the Σ93 (825)[11-2] symmetric tilt grain boundary in fcc Al
functional: PBEsol
remark: the same calculation in r2SCAN missed its lab check
GB energy: 0.525 J m⁻²

wurtzite ZnO with Li on 4.17% of the cation sites and Y on 4.17% of the cation sites, stress-free, one quasi-random Zn44Li2Y2O48 cell, single domain
functional: PBEsol
remark: not checked against measurements
elastic constant C11: 188 GPa
elastic constant C12: 115 GPa
elastic constant C13: 104 GPa
elastic constant C33: 184 GPa
elastic constant C44: 34 GPa

CCHCHCHCCHO* + O* → CCCHCHCCHO* + OH* on Mo(111)
functional: harmonic transition-state theory on optB88-vdW//rev-vdW-DF2
remark: the same calculation in rev-vdW-DF2 missed its lab check on barriers
log10(kf/s⁻¹) at 200 °C, per site at unit coverages: 1.8
log10(kf/s⁻¹) at 300 °C, per site at unit coverages: 3.8
log10(kf/s⁻¹) at 400 °C, per site at unit coverages: 5.1
log10 of the backward rate constant in site⁻¹ s⁻¹ at 300 °C and unit coverages: 3.3

non-crystalline In–Ga–Zn oxide with [In]:[Ga]:[Zn] = 3:2:1, 12 Zn atoms, defect-free, melt-quenched sample 1
functional: r²SCAN
remark: not checked against measurements; a learned potential made the glass
standard deviation of the initial-state Zn 1s core-level shift across atoms: 0.34 eV
lowest initial-state Zn 1s core-level shift (CLS) with respect to the mean binding energy: -0.61 eV
largest upward shift of the Zn 1s core-level binding energy from its site-averaged value (initial-state model): 0.40 eV

the aqueous reaction H3PO4 + Ge(OH)3(OGe(OH)3) → P(O)(OH)2(OGe(OH)3) + Ge(OH)4, undissociated molecules at 1 mol/L in pure water, no explicit solvent
functional: LC-ωPBE-D3(BJ)/SMD//B3LYP-D4
remark: checked against only a few measurements
Gibbs free energy change for the reaction at 25 °C: -1.7 kJ/mol

the gas-phase reaction Al(iPr)3 → Al(iPr)2 + iPr
functional: CCSD(T)//PBE0-D3(BJ)
remark: not checked against measurements
DH_298 (bond dissociation enthalpy): 297.8 kJ/mol

dissociation of adsorbed TiHNF into adsorbed TiHF and adsorbed N on the N/Ti-terminated (100) surface of TiN
functional: harmonic transition-state theory on optB88-vdW//rev-vdW-DF2
remark: the same calculation in rev-vdW-DF2 missed its lab check on barriers
log10 of the forward rate constant in s⁻¹ at 200 °C: -19.2
log10 of the forward rate constant in s⁻¹ at 300 °C: -13.6
log10 of the forward rate constant in s⁻¹ at 400 °C: -9.6
log10 of the backward rate constant in site⁻¹ s⁻¹ at 300 °C and unit coverages: 11.3

Be–Nb pair (neutral atoms, isolated), CM-frame energies, classical scattering off the repulsive wall of the lowest electronic state found
functional: scalar-relativistic r2SCAN
remark: not checked against measurements
momentum-transport cross section for collisions at 100 eV: 2.23 Å²
momentum-transport cross section for collisions at 300 eV: 1.20 Å²
momentum-transport cross section for collisions at 1000 eV: 0.529 Å²
momentum-transport cross section for collisions at 3000 eV: 0.212 Å²